Computed values

Within DFT-r2SCAN, Fe2MnNi3O8 (Cm, monoclinic) is found to have an E_form of -1.5 eV/atom.